α-cristobalite SiO$_2$(101) slab bearing 4.9 single silanols (≡Si-OH) per square nanometer of surface, band of the O-H stretch of weakly hydrogen-bonded OH bonded to Si (the higher in wavenumber of 2 such; 2 modes per cell) at the reacting site before the step O-H* + SiMe3(NMe2) → O-SiMe3* + HNMe2, 1.6 nm² cell by HSE06-D3(BJ) => mean length of the stretching bonds 0.960 Å